r2SCAN on r2SCAN+rVV10 geometries gives a surface Ga atom (bonded to 3 N, and to N of the adsorbate; level with the adsorbate-free surface's top heavy atom; Ga-N 1.86 to 2.00 Å, Ga-adsorbate N 2.15 Å) beside the adsorbed product of the step NH3 → NH2* + H* (NH3 dissociates at a bond to H) on bare GaN(10-10) (coverage 1.01 per nm²) (remark: the product may have lower forms) a Q<sub>Bader</sub> of Ga (ground state) of 1.60 e and a final-state Bader charge of Ga, including the core-hole charge of 1.88 e.
r2SCAN+rVV10 gives ZrS2 (P-3m1) (1T polytype, in shear on (0001) along [1-100], other stresses relaxed) (remark: the indices depend on the axes' setting, which may be turned 180° about c from the usual one) a Zr-S bond length (most elongated bond of this type) under a shear strain of 14% of 2.565 Å.
r2SCAN predicts that an O atom (bonded to 1 Ga and 2 Zn; to 1 Ga and 3 Zn without the defect; 2.89 Å from the defect) at an O vacancy holding one H (charge -1; as H on metal; the missing O was bonded to 1 Ga and 3 Zn; nearest metals Zn at 1.9 Å, Zn at 2.0 Å, Ga at 2.1 Å, Zn at 2.7 Å and Ga at 2.8 Å) in amorphous In-Ga-Zn oxide (In:Ga:Zn = 1:3:6) (remark: not checked against measurements; a learned potential made the glass; metals trap two of the electrons, and in HSE06 such forms are almost never as stable as charge +1; without the cell's charged background, about 0.2 eV higher per unit of positive charge; with the core hole its sign may differ) has an initial-state ΔBE(O 1s) vs. the O mean in the defect-free film of -0.60 eV and an initial-state O 1s core-level binding energy shift relative to the same atom in the defect-free structure of -0.17 eV.
r2SCAN+rVV10 on rescaled rev-vdW-DF2 geometries predicts that the Zn_Si defect 1.6 Å beneath the Ni/Si-terminated (010) surface of NiSi (b < a < c setting) (remark: the same calculation in rev-vdW-DF2 missed its lab check on pure metals) has a Zn_Si defect formation energy with chemical potentials from solid Zn and solid Si of 0.89 eV and a segregation energy relative to the equivalent site 5.0 Å below the surface (negative if this site is favored) of 0.19 eV.
r2SCAN+rVV10 predicts that the band of the torsion of OH bonded to Si (one mode per cell) at the reacting site after the step O-HfBr3* + H → O-HfBr2* + HBr (earlier: HfBr4 binds at O-H and loses Br as HBr) on α-cristobalite SiO<sub>2</sub>(101) with a single-silanol density of 4.9 nm⁻² (cell area 1.6 nm²) (remark: not checked against measurements; the product may have lower forms) has an infrared band strength per cell for out-of-plane polarisation of 0.6 km/mol.
ωB97M-V//r2SCAN+rVV10 predicts that SiH3(NMe2) adsorbed on GaAs(100)-(2×2), ending in As dimers with one H each (coverage 0.78 per nm², intact) (remark: not checked against measurements) has an electronic adsorption energy ΔE<sub>ads</sub>, exothermic negative of -0.55 eV.
optB86b-vdW on r2SCAN geometries gives vacancy-mediated migration of Ni in ZrC (Fm-3m) (substitutional on the Zr site, paired with V_Zr) (remark: the same calculation in r2SCAN missed its lab check; a lower path may be missing) a Q at fixed vacancy concentration of 1.92 eV.
HSE06 predicts that the N self-interstitial complexed with Sc incorporated on the Al sublattice (N<sub>i</sub>–Sc<sub>Al</sub>) in AlN (charge 0, spin 1/2, about Cs symmetry, nucleus: Sc with 6 N at 2.03 to 2.78 Å, part of the defect, 2.08 Å from the atom with the most spin) (remark: not checked against measurements; the sign means little, as η is near 1) has a nuclear quadrupole coupling constant of ⁴⁵Sc of -25.6 MHz and an EFG asymmetry parameter η of 0.97.
PBEsol on r2SCAN geometries predicts that Fe incorporated on the Ir sublattice (Fe<sub>Ir</sub>) in AlIr (Pm-3m) (remark: not checked against measurements; may not be converged with the cell's size) has a heat of solution of iron (references: bulk Fe and bulk Ir) of 0.54 eV.
HSE06 predicts that Y incorporated on the Zr sublattice complexed with Ti incorporated on the Zr sublattice (Y<sub>Zr</sub>–Ti<sub>Zr</sub>) in monoclinic ZrO<sub>2</sub> (charge 0, spin 1/2, about C1 symmetry, nucleus: O with 3 Zr at 2.06 to 2.15 Å, 2.7 Å from the atom with the most spin) (remark: a lower, rearranged state exists) has a PAW-sphere p spin population of the atom of 0.025 electrons.
r2SCAN gives the Ni interstitial complexed with substitutional Bi (Ni<sub>i</sub>–Bi<sub>Si</sub>) in Si (total spin moment of 0 μB in the +1 charge state and 1 μB in the 0 charge state) (remark: the pair isn't bound at some charges; depends on the cell's size; such barriers missed their lab check, and real ones can be far lower) a ΔE<sub>b</sub> for electron capture, q = +1 (classical, from potential energy curves along the configuration coordinate) of 0.12 eV and a nonradiative electron capture barrier in the Marcus approximation, charge state +1 before capture of 0.06 eV.
harmonic transition-state theory on r2SCAN+rVV10//rev-vdW-DF2 gives the step Al(acac)_ad → Al_ad + acac_ad on the Rh(100) slab (acac: acetylacetonate) (remark: the same calculation in rev-vdW-DF2 missed its lab check on barriers; DFT didn't follow the whole path) a log10 k<sub>fwd</sub> (s⁻¹) at 200 °C of -0.4, a log10 k<sub>fwd</sub> (s⁻¹) at 300 °C of 2.0, a log10 k<sub>fwd</sub> (s⁻¹) at 400 °C of 3.7 and a log10(k<sub>rev</sub>/s⁻¹) at 300 °C, per site at unit coverages of 7.3.
r2SCAN+rVV10//rev-vdW-DF2 predicts that Si<sub>3</sub>H<sub>8</sub> on the Si-terminated (111) facet of TiSi<sub>2</sub> (C54 structure) after preadsorption of 3.7 N(CH<sub>3</sub>)<sub>2</sub> per nm² (surface cell area 1.36 nm²) (remark: the same calculation in rev-vdW-DF2 missed its lab check on clean surfaces; an adsorbed state may be short-lived; it may split as it lands; it binds differently on the clean surface) has an adsorption energy difference from the bare surface (positive if weaker) of 0.41 eV.
r2SCAN+rVV10 gives a surface Mo atom (bonded to 10 Mo, and to N, C and Co of the adsorbate; 0.2 Å above the adsorbate-free surface's top heavy atom; one of 2 alike) beside intact adsorbed Co(CO)3(NO) on bare Mo(110) (coverage 0.89 per nm²) a minimum Mo–Mo bond length of 2.70 Å, a longest Mo–Mo bond length of 3.24 Å, a surface–adsorbate Mo–N bond length of 2.18 Å, a surface–adsorbate Mo–C bond length of 2.28 Å and a surface–adsorbate Mo–Co bond length of 2.62 Å.
PBEsol on r2SCAN geometries predicts that vacancy-mediated migration of Co in AlRh (Pm-3m) (substitutional on the Al site, paired with V_Al) (remark: the same calculation in r2SCAN missed its lab check) has a Q at fixed vacancy concentration of 2.77 eV.
r2SCAN gives an O atom (bonded to 2 Ga and 1 Zn; 1.97 Å from the defect) at interstitial H (charge -1; as a hydroxyl; nearest metals Ga at 2.4 Å, Ga at 2.5 Å, Ga at 2.6 Å, Ga at 2.8 Å and Zn at 3.0 Å) in amorphous gallium-zinc oxide (2:1 Ga:Zn) (remark: not checked against measurements; a learned potential made the glass; metals trap two of the electrons; includes a lasting rearrangement of the glass; without the cell's charged background, about 0.2 eV higher per unit of positive charge; with the core hole its sign may differ) an initial-state ΔBE(O 1s) vs. the O mean in the defect-free film of 0.01 eV and an initial-state O 1s core-level binding energy shift relative to the same atom in the defect-free structure of 0.17 eV.
PBEsol at r2SCAN's lattice predicts that Al incorporated on the Y sublattice complexed with Al incorporated on the Y sublattice (Al<sub>Y</sub>–Al<sub>Y</sub>) in cubic Y<sub>2</sub>O<sub>3</sub> (charge 0, C1 symmetry, local vibrational mode: the 2nd highest of 3, mainly a stretch of O-Al) (remark: its lab check passed, but had no case like this; the structure may be metastable in r2SCAN; may lie within the host's longitudinal optical band) has a mode frequency (harmonic) of 615 cm-1.
r2SCAN+rVV10 predicts that one H<sub>2</sub> molecule on a freestanding defect-free 1H-WSe<sub>2</sub> single layer (at the equilibrium physisorption geometry) has a net magnetic moment of 0.00 μB.
r2SCAN+rVV10 predicts that a C atom (bonded to H and 2 C) of intact adsorbed hexafluoroacetylacetone (enol) on clean (001)-oriented monoclinic HfO<sub>2</sub> surface (adsorption density 0.95 nm⁻²) (remark: the surface is metastable, as it has a lower form; at best metastable, as a reacted form is lower; a bond of the surface opens) has a length of the C–H bond of 1.08 Å, a minimum C–C bond length of 1.33 Å, a longest C–C bond length of 1.50 Å and a height relative to the topmost heavy atom of the surface before adsorption of 2.2 Å.
HSE06 gives Mn incorporated on the Sn sublattice (Mn<sub>Sn</sub>) in cassiterite (SnO<sub>2</sub>) (charge -1, spin 2, about C2h symmetry, nucleus: O with 2 Sn at 2.04 Å and 1 Mn at 2.05 Å, 2.05 Å from the atom with the most spin, mean of 2 alike) a PAW-sphere p spin population of the atom of 0.002 electrons.
HSE06-D3(BJ)//r2SCAN+rVV10 gives the reaction Al(CH3)2* → AlCH3* + CH3* (decomposition of an adsorbed fragment; the group's CH3 moves to a surface Ga atom that is bonded to its site, and its Al atom bonds to a surface Ga atom that is bonded to its site) at two bonded surface atoms (Ga-CH3 and Sb-Al(CH3)2) on otherwise uncovered (110) surface of GaSb (1.58 nm² surface cell) (remark: r2SCAN+rVV10 missed its lab check on barriers; the surface rearranged as it relaxed) an activation energy from the start of the reaction path of 0.58 eV and a reverse activation energy of 0.05 eV.
r2SCAN+rVV10 with PBEsol's Born charges and ε∞ gives a superlattice of alternating (001) layers of anatase TiO<sub>2</sub> and SiO<sub>2</sub> (stacking 2/1, fully relaxed, space group C2/c, a ≤ b along ideal anatase axes, single-domain state at 0 K, cell shape and size fixed) (remark: this method missed its lab check) a cross-plane relative permittivity ε<sub>r</sub> between applied fields of ±1 MV/cm of 13.0, a polarization change ΔP<sub>⊥</sub> under 1 MV/cm applied normal to the layers of 1.06 μC/cm2 and a capacitive energy density with an electric field of 1 MV/cm across the layers of 0.53 J/cm³.
LC-ωPBE-D3(BJ)/SMD//B3LYP-D4 predicts that the aqueous oxidation of the Ge-Ge bond of GeH(GeH3)2-GeH3 (a cluster model of germanium) by peracetic acid with HF (3 further explicit waters, etchant at 1 mol/L, its parts already together, one-step oxidation) (remark: this method missed its lab check; B3LYP-D4 and ωB97M-V disagree, so the saddle may be misplaced; ωB97M-V's barriers for Ge and SiGe are far above those from measured etch rates) has a maximum Gibbs energy rise from the reactants or any minimum to a later transition state at 25 °C of 169.0 kJ/mol and a log10 of the Eyring rate constant per bond (s⁻¹) at 25 °C and 1 M preassociated etchant of -16.8.
r2SCAN gives O incorporated on the C sublattice complexed with N incorporated on the C sublattice (O<sub>C</sub>–N<sub>C</sub>) in 4H-SiC (one C(h) and one C(k) site, total magnetic moment 1 μB in charge state 0 and 0 μB in charge state -1, metastable configuration for charge 0) (remark: one charge is never the lowest (negative U); it has rearranged away from the named sites; one vibration describes it poorly; such values missed their lab check) a Huang–Rhys factor S for relaxation in charge state 0 from the geometry of charge state -1 of 16, an effective phonon energy ħΩ in charge state 0, along the 0/-1 configuration coordinate of 40 meV, an effective phonon energy ħΩ in charge state -1, along the 0/-1 configuration coordinate of 34 meV and a full width at half maximum of the emission band at 0 K for hole capture at charge -1 of 0.31 eV.
r2SCAN+rVV10 gives the band of the O-H stretch of OH bonded to Ga and In (one mode per cell) at the reacting site before the step O-H* + ZnEt2 → O-ZnEt* + C2H6 on amorphous InGaZnO<sub>4</sub> slab bearing 6.9 OH per square nanometer of surface (cell area 1.2 nm²) (remark: such values missed their lab check in r2SCAN+rVV10; one small patch, and a learned potential made the glass) a harmonic normal-mode frequency of 3804 cm-1, a Morse-estimated fundamental ν<sub>01</sub> of 3618 cm-1 and a harmonic freq. (deuterated, H → D) of 2770 cm-1.
r2SCAN+rVV10 predicts that the etch step Cl2(g) → Cl (held as an anion, near the surface but with no covalent bond to it) + Cl (on the site's neighbour Ge and the site's own Si), with the surface's Ge-Si (the named bond) parted (the first reaction of Cl2 near the Si-Ge dimer bond of (*Ge)2(*GeCl)SiCl) on (100) surface of Si<sub>0.5</sub>Ge<sub>0.5</sub> in the 2×1 reconstruction with one Cl at each end of every dimer (near the site: one Ge that starts bonded to Cl at 2.16, Si at 2.40, Si at 2.41 and Si at 2.46 Å, 1.22 nm² cell) (remark: one random arrangement of the alloy) has a ΔE<sub>ZPE</sub>, adsorbed reactant to TS of 0.00 eV, a ZPE correction to the transition-state energy relative to the separated reactants of 0.01 eV, a ΔE<sub>ZPE</sub> of adsorption into the pre-reaction state of 0.01 eV and a ZPE correction to the reaction energy (separated reactants → product) of 0.03 eV.
optB88-vdW//rev-vdW-DF2 predicts that the reaction Ni(tmeda)Cl2* + Al* → Ni(tmeda)Cl* + AlCl* on Al/Ni-terminated NiAl(110) precovered with 12.2 Al per nm² (1.64 nm² cell, tmeda: tetramethylethylenediamine) (remark: the same calculation in rev-vdW-DF2 missed its lab check on clean surfaces' barriers; the surface itself rearranges; the clean surface was searched harder than the layer; the clean surface's cell may differ in width) has a ΔΔE_TS (covered − clean, each vs. gas phase) of -0.53 eV.
harmonic transition-state theory on r2SCAN+rVV10//rev-vdW-DF2 gives the decomposition of surface-bound SiH<sub>2</sub>I<sub>2</sub> to surface-bound SiHI<sub>2</sub> and H on Si-terminated MnP-type RhSi(011) (b < a < c) bearing a Cl precoverage of 8.8 per nm² (surface cell area 1.58 nm²) (remark: the same calculation in rev-vdW-DF2 missed its lab check on clean surfaces' barriers; any barrier to entering the layer is left out; no saddle, and the path may rise further) a log10 of the reactive sticking probability at 300 °C, assuming no blocking by the layer of -3.3.
r2SCAN on HSE06 geometries gives O incorporated on the N sublattice complexed with C incorporated on the B sublattice (O<sub>N</sub>–C<sub>B</sub>) in BN (F-43m) (charge +1, spin 1/2, about C3v symmetry, nucleus: C with 3 N at 1.44 Å, part of the defect and with the most spin) (remark: in a test radical the isotropic part was over 25% off the all-electron value) an isotropic ¹³C hyperfine coupling constant of 257 MHz and an anisotropic ¹³C HFC A<sub>aniso</sub> (A∥ = A<sub>iso</sub> + 2A_aniso) of 90.3 MHz.
HSE06 on r2SCAN+rVV10 geometries predicts that Er-doped polar orthorhombic Hf<sub>0.5</sub>Zr<sub>0.5</sub>O<sub>2</sub> (Pca2₁) with Er on 6.25% of cation sites and charge-compensating vacancies on 1.56% of O sites (on a (111) polar-phase template at +2% epitaxial strain, in its own energetically favored orientation, one Hf<sub>15</sub>Zr<sub>15</sub>Er<sub>2</sub>O<sub>63</sub> quasirandom configuration) (remark: not checked against measurements; 4f levels left out) has a computed band gap (counting any defect levels) of 4.95 eV.
r2SCAN predicts that a-La<sub>2</sub>O<sub>3</sub>/a-SiO<sub>2</sub> interface with a nearby oxygen vacancy (3.3 Å from interface 1 in a-SiO<sub>2</sub>, coordinated by 2 Si) (remark: one site in one model; shallow levels aren't counted) has a stable charge state at the VBM of amorphous La<sub>2</sub>O<sub>3</sub> of 0.00 e and a q(E<sub>F</sub> = E<sub>CBM</sub>), a-La<sub>2</sub>O<sub>3</sub> of -2 e.
rev-vdW-DF2 gives SiCl2 adsorbed on Si-terminated HfSi(210) (axes b < c < a) (remark: this method missed its lab check) an adsorbate binding energy (negative = attractive) of -2.66 eV and a ΔE<sub>f</sub> (vs. HCl(g), SiH<sub>4</sub>(g), H<sub>2</sub>(g)) of -2.86 eV.